Simulation summary

compound	space group	functional	result	observed
hexagonal strontium monoxide (SrO)	P6_3/mmc	r²SCAN	density 4.24 g/cm³; energy of cohesion 5.21 eV/atom	SrO (Fm-3m): cohesive energy = 1002 kJ/mol (heats of formation); SrO (rock-salt, Fm-3m): density = 5.1 g/cm³
hexagonal CaZnSn	P6_3mc	r²SCAN	density 5.26 g/cm³; energy relative to the most stable decomposition products -56 meV per atom; energy of cohesion 2.86 eV/atom; D(E_F) 0.09 per eV per atom	-
tetragonal Th2SbN2	I4/mmm	r2SCAN+rVV10	density 9.07 g/cm³; energy relative to the most stable decomposition products -28 meV per atom; energy of cohesion 6.79 eV/atom; D(E_F) 0.18 per eV per atom	density = 9.17 g/cm³ (U2N2Sb type, X-ray density)
cubic LiNiGa2	Fm-3m	r²SCAN	density 6.84 g/cm³; energy relative to the most stable decomposition products 16 meV per atom; energy of cohesion 3.36 eV/atom; D(E_F) 0.23 per eV per atom	-